GaAl$_{3}$O$_{6}$ (space group R3) was studied in DFT-LDA (remark: doubtful: it includes the strain energy of another functional's geometry), where its heat of formation equals -3.2 eV atom⁻¹.
The (10-10) surface of Cu2InAlO4 (space group P-3m1) (5.3 Å film) was studied in r2SCAN+D3(BJ)-ATM (remark: doubtful: it includes the strain energy of another functional's geometry), where its surface energy γ equals 0.9 J/m2.
Within PBEsol+U, a nanosheet of MoSe$_{2}$ is found to have an electron affinity of 3.8 eV.
In the lab, CdSe (F-43m) shows a Young's modulus of 53 GPa (film, on GaSb (211)B substrate, nanoindentation). In the lab, CdSe (P63mc) shows a shear modulus of 15.3 GPa and a Poisson's ratio of 0.37. Within SevenNet-l3i5 (machine-learned potential), zinc-blende CdSe (space group F-43m) is found to have a modulus of rigidity (Hill average) of 13.74 GPa, a Hill Young's modulus E$_{H}$ of 37.39 GPa, an elastic tensor component C$_{11}$ of 55.41 GPa, an elastic tensor component C$_{12}$ of 39.18 GPa, an elastic tensor component C$_{44}$ of 19.56 GPa and a ν (Hill average) of 0.360.
A neutral Si vacancy (site 2 of 5) in GeSi5N8 (space group Pm) (28-atom cell, from the pure elements) was studied in MACE-MPA-0 (machine-learned potential), where its ΔE$_{f}$ equals 11.6 eV.
TaRuO$_{4}$ (space group Pmmm) was studied in DFT (PBEsol), where its heat of formation equals -1.9 eV atom⁻¹.
A neutral O vacancy (site 2 of 4) in MgGa2O4 (space group R3m) (28-atom cell) was studied in DFT (PBEsol), where its theoretical largest E$_{g}$ near the Fermi energy equals 1.230 eV and its theoretical energy of the lowest unoccupied state relative to the highest occupied state equals 1.230 eV.
Within DFT (PBEsol), a (110)-oriented WMo$_{6}$ surface (space group C2/m) (8.6 Å thick film) is found to have a mean nearest-neighbour (NN) spacing of 2.588 Å, a film thickness measured between the outermost atomic centers of 7.586 Å and a shortest interatomic distance of 2.503 Å.
Y$_{2}$CaSe$_{4}$ (space group Fd$\bar{3}$m) was studied in HSE06@PBE, where its theoretical electronic band gap equals 3.2 eV.
LuCoMnSi$_{2}$ (space group I$\bar{4}$m2) was studied in DFT (PBE), where its a equals 3.862 Å and its unit-cell edge length c equals 9.893 Å.
A sheet of SnGeSe2 (space group Pmc21) (1 layer) was studied in HSE06@PBE (remark: doubtful), where its VBM depth below vacuum equals 5.0 eV.
The (111) surface of Al (space group Fm-3m) (20.9 Å film) was studied in DFT (PBEsol), where its mean nearest-neighbour (NN) spacing equals 2.841 Å, its film thickness measured between the outermost atomic centers equals 18.63 Å and its shortest interatomic distance equals 2.840 Å.